Simulation summary

[ωB97M-V/SMD//B3LYP-D4] the aqueous cleavage of the Ge-Si bond of GeF3-SiH3 (a cluster model of SiGe) by water, 3 further explicit waters, in pure water, associative path (remark: this method missed its lab check; ωB97M-V's barriers for Ge and SiGe are far above those from measured etch rates): continuum solvation part of the Gibbs energy barrier at 25 °C = -29.8 kJ/mol, thermal enthalpy part of the Gibbs energy barrier at 25 °C = -0.8 kJ/mol